Within DD-RSH-CAM, Pt at the Si position (Pt_{Si}) in alpha-Si3N4 (6c site, 4-fold coordinated by nitrogen, average site–N distance 1.74 Å) is found to have a shortest Pt–N separation, defect charge -1 of 1.97 Å, a displacement of Pt from the lattice site in charge state -1 of 0.38 Å, a shortest Pt–N separation, defect charge -2 of 2.00 Å, a displacement of Pt from the lattice site in charge state -2 of 0.47 Å, a shortest Pt–N separation, defect charge -3 of 2.02 Å and a displacement of Pt from the lattice site in charge state -3 of 0.62 Å.

The Pt interstitial (Pt_{i}) in h-BN was studied in hybrid DFT (HSE06), where its shortest Pt–N separation, defect charge +2 equals 2.18 Å, its shortest Pt–N separation, defect charge +1 equals 2.09 Å, its shortest Pt–N separation, defect charge 0 equals 2.07 Å and its shortest Pt–B separation, defect charge -2 equals 2.12 Å.

Pt on Ga's site in wurtzite GaN (P63mc) was studied in DFT (r2SCAN), where its shortest Pt–N separation, defect charge +3 equals 1.94 Å, its displacement of Pt from the lattice site in charge state +3 equals 0.07 Å, its shortest Pt–N separation, defect charge +2 equals 1.99 Å, its displacement of Pt from the lattice site in charge state +2 equals 0.07 Å, its shortest Pt–N separation, defect charge +1 equals 2.04 Å and its displacement of Pt from the lattice site in charge state +1 equals 0.02 Å.

Within DFT (r2SCAN), Pt on Al's site in wurtzite AlN (P63mc) is found to have a shortest Pt–N separation, defect charge +2 of 1.99 Å, a displacement of Pt from the lattice site in charge state +2 of 0.17 Å, a shortest Pt–N separation, defect charge +1 of 2.04 Å, a displacement of Pt from the lattice site in charge state +1 of 0.12 Å, a shortest Pt–N separation, defect charge 0 of 2.11 Å and a displacement of Pt from the lattice site in charge state 0 of 0.04 Å.

Within DD-RSH-CAM, Pt at the Al position (Pt_{Al}) in ordered Ga0.125Al0.875N (Cm) (alloy with ordered site occupancy, 2a crystallographic site with 4 adjacent nitrogen atoms, 1.90 Å away on average) is found to have a shortest Pt–N separation, defect charge -3 of 2.09 Å and a displacement of Pt from the lattice site in charge state -3 of 0.58 Å.